Calculated properties

[r²SCAN] Hf3NbRh2 (P4/mmm): permittivity at 633 nm (ε1) = -7.4, permittivity at 633 nm (ε2) = 17
[r2SCAN+rVV10] LaZrSe3 (lanthanum zirconium selenide) (Cmcm, orthorhombic): permittivity at 633 nm (ε1) = 6.1, permittivity at 633 nm (ε2) = 2.6
[r²SCAN] Sr2PdPt4Ga3 intermetallic (P-4m2, tetragonal): permittivity at 633 nm (ε1) = -5.3, permittivity at 633 nm (ε2) = 15
[r²SCAN] Ti2AgZn (P4/mmm): permittivity at 633 nm (ε1) = 0.83, permittivity at 633 nm (ε2) = 17
[r²SCAN] Nb2ZnIn (I4/mmm): permittivity at 633 nm (ε1) = 2.4, permittivity at 633 nm (ε2) = 19
[r²SCAN] Ca3Ag3Au (R-3): permittivity at 633 nm (ε1) = -12, permittivity at 633 nm (ε2) = 10
[r²SCAN] Sc5CBi2Sb (P4/mmm, tetragonal): permittivity at 633 nm (ε1) = 7.4, permittivity at 633 nm (ε2) = 13
[r²SCAN] La6CN2F3 (C2/m, monoclinic): permittivity at 633 nm (ε1) = -2.9, permittivity at 633 nm (ε2) = 4.1
[r²SCAN] CaScZrIr2 intermetallic (I-4m2, tetragonal): permittivity at 633 nm (ε1) = 3.9, permittivity at 633 nm (ε2) = 19
[r²SCAN] Mg4Al5 intermetallic (P63/mmc, hexagonal): permittivity at 633 nm (ε1) = -31, permittivity at 633 nm (ε2) = 31
[r²SCAN] SrLaMg6 intermetallic (Amm2, orthorhombic): permittivity at 633 nm (ε1) = -12, permittivity at 633 nm (ε2) = 14
[r²SCAN] Ca3Au2Ga intermetallic (P4/mmm, tetragonal): permittivity at 633 nm (ε1) = -7.1, permittivity at 633 nm (ε2) = 4.9
[r²SCAN] Ag3S2Br2 (C2/m, monoclinic): permittivity at 633 nm (ε1) = 2.7, permittivity at 633 nm (ε2) = 1.3
[r²SCAN] Y3Cu2Ga intermetallic (P-3m1, trigonal): permittivity at 633 nm (ε1) = 0.83, permittivity at 633 nm (ε2) = 14
[r²SCAN] Sr2Ag3ZnAl4 intermetallic (P-4m2, tetragonal): permittivity at 633 nm (ε1) = -11, permittivity at 633 nm (ε2) = 17
[r²SCAN] Y3Ir2Sn3 intermetallic (Cmcm, orthorhombic): permittivity at 633 nm (ε1) = 2.7, permittivity at 633 nm (ε2) = 13
[r²SCAN] Mg4NiBi (C2/c): permittivity at 633 nm (ε1) = -0.70, permittivity at 633 nm (ε2) = 24
[r²SCAN] Zr2Co3Ga intermetallic (P63/mmc, hexagonal): permittivity at 633 nm (ε1) = 3.6, permittivity at 633 nm (ε2) = 27
[r²SCAN] Ta4NbSn2 (R-3m): permittivity at 633 nm (ε1) = 3.0, permittivity at 633 nm (ε2) = 22
[r²SCAN] Ti4Mo3Ir intermetallic (Pmmm, orthorhombic): permittivity at 633 nm (ε1) = -2.0, permittivity at 633 nm (ε2) = 23
[r²SCAN] CoZnSb (cobalt zinc antimonide) (F-43m, cubic): permittivity at 633 nm (ε1) = -0.74, permittivity at 633 nm (ε2) = 18
[r²SCAN] ordered CaGa1.5Al2.5 (Ibam, orthorhombic): permittivity at 633 nm (ε1) = 8.6, permittivity at 633 nm (ε2) = 32
[r2SCAN+rVV10] Ba4ZnIn (P4/mmm): permittivity at 633 nm (ε1) = -5.1, permittivity at 633 nm (ε2) = 11
[r²SCAN] La6Mg23Te (Fm-3m): permittivity at 633 nm (ε1) = -12, permittivity at 633 nm (ε2) = 20